First-principles data

Formula & Symmetry & Case & Theory & Remark & Result \\
\hline
cobalt metal & P6_3/mmc & brittle cleavage parallel to the (11-20) crystallographic plane, fracture between adjacent planes of atoms initially 1.23 Å apart & r²SCAN on rescaled PBEsol geometries & not checked against measurements & work of cleavage into two relaxed (1×1) surfaces 4.92 J m⁻²; sum of the unrelaxed surface energies of the two cleavage faces (γ_1 + γ_2) 5.12 J m⁻²; σ_max of the rigid traction–separation curve (estimated at the PBEsol peak position) 29.6 GPa \\
Ir & Fm-3m & cleavage through a sheet of interstitial H in the (100) plane, 13.54 H per nm² or 1 per primitive cell of the plane, neutral cell, cut between atomic planes 1.92 Å apart & PBEsol on rescaled r²SCAN geometries & not checked against measurements & relaxed W_sep (total for the two surfaces) 2.62 J m⁻² \\